r2SCAN meta-GGA gives trigonal ordered W0.25Mo0.75N [P-3m1, No. 164] an ab-plane electron-phonon resistivity at 300 K of 13.07 uOhm cm, a phonon contribution to the c-axis resistivity at 300 K of 64.87 uOhm cm, an electron-phonon coupling parameter of 0.730 and an electronic MFP λ_e (T = 300 K) of 4.801 nm.
r2SCAN meta-GGA gives hexagonal AlPd2Sr [P63/mmc, No. 194] an ab-plane electron-phonon resistivity at 300 K of 8.095 uOhm cm, a phonon contribution to the c-axis resistivity at 300 K of 30.29 uOhm cm, an electron-phonon coupling parameter of 0.298 and an electronic MFP λ_e (T = 300 K) of 11.97 nm.